La<sub>3</sub>BeVS<sub>7</sub> (P6<sub>3</sub>) was studied in r²SCAN, where its m<sub>e</sub>* equals 2.40 m_0.

rutile FeF2 (P42/mnm) was studied in r²SCAN+U, where its m<sub>e</sub>* equals 0.53 m_0.

MnVBr<sub>4</sub> (P2/m) was studied in r²SCAN+U+rVV10, where its m<sub>e</sub>* equals 6.20 m_0.

Within r²SCAN+U, K<sub>2</sub>Co(SeO<sub>4</sub>)<sub>2</sub>·2H<sub>2</sub>O (P-1) is found to have a m<sub>e</sub>* of 0.62 m_0.

Within r²SCAN, K<sub>2</sub>B<sub>10</sub>O<sub>14</sub>(OH)<sub>4</sub>·H<sub>2</sub>O (P-1) is found to have a m<sub>e</sub>* of 0.59 m_0.

BiKFr2F6 (Fm-3m, cubic) was studied in r²SCAN, where its m<sub>e</sub>* equals 1.40 m_0.

C<sub>26</sub>H<sub>34</sub>Cl<sub>4</sub>NOPPd (P1) was studied in r²SCAN+rVV10, where its m<sub>e</sub>* equals 37.00 m_0.

MnCaRb2Cl6 (Fm-3m, cubic) was studied in r²SCAN+U+rVV10, where its m<sub>e</sub>* equals 4.30 m_0.

Within r²SCAN+rVV10, Sr(SeH)Br (C2/m) is found to have a m<sub>e</sub>* of 0.62 m_0.

K<sub>5</sub>CmMo<sub>4</sub>O<sub>16</sub> (P2/m) was studied in r²SCAN, where its m<sub>e</sub>* equals 3.80 m_0.

Within r²SCAN+U, TlMn(CO<sub>3</sub>)<sub>2</sub> (P-1) is found to have a m<sub>e</sub>* of 14.00 m_0.

RbLaCuO<sub>3</sub> (C2/m) was studied in r²SCAN, where its m<sub>e</sub>* equals 1.90 m_0.